Computed values

| formula | symmetry | case | method | remark | result |
|---|---|---|---|---|---|
| Zr$_{3}$Fe$_{2}$Rh | - | film, in (110) orientation,, ~9 Å thick ({110} of the parent cubic lattice), outermost Fe replaced by Co | hybrid DFT (HSE06) | - | D(E) averaged from about 0.2 eV below to about 0.2 eV above E$_{F}$ 0.389 states/eV per atom; spin polarization near the Fermi level -9.77 %; largest on-site spin moment 2.023 Bohr magnetons |
| Ba$_{3}$LaS$_{4}$ | P2/c, No. 13 | - | DFT (r2SCAN) | - | a 7.701 Å; unit cell dimension b 8.870 Å; c 7.641 Å; density 4.585 g/cm^3; mean nearest-neighbour distance 3.041 Å; β angle of the conventional unit cell 109.5 ° |
| stannite Cu$_{2}$ZnSiTe$_{4}$ | I$\bar{4}$2m, No. 121 | $\mathrm{Nb_{Zn}}$, substitution level 1/4 | DFT (r2SCAN) | - | a 6.015 Å; c 11.89 Å; ⟨d⟩ from the doped site to its 4 NNs 2.710 Å; lattice volume change on a per-atom basis 1.178 % |
| Ge8SeS3Te4 | - | sheet | HSE12 | doubtful | ionisation energy 4.43 eV |
| FeCo$_{5}$Ga$_{4}$(110) surface | P4/mmm, No. 123 | d$_{slab}$ = 4.0 Å | hybrid DFT (HSE06) | - | net magnetization 1.11 μ_B/atom |
| ordered In$_{0.2}$Ga$_{0.6}$Al$_{0.2}$P | P1, No. 1 | - | DFT (r2SCAN) | - | calculated largest E$_{g}$ near the Fermi energy 1.755 eV; calculated HOMO-LUMO gap 1.755 eV |
| La$_{2}$Au$_{3}$CuAl$_{4}$ | P$\bar{4}$m2, No. 115 | - | hybrid DFT (HSE06) | - | cell volume per atom 20.4 Å³ per atom |
| CsK$_{2}$At$_{3}$(10$\bar{1}$0) surface | P$\bar{3}$m1, No. 164 | d$_{slab}$ = 9.0 Å | MS-PBEl | doubtful: it includes the strain energy of another functional's geometry | surface energy 0.20 J m⁻² |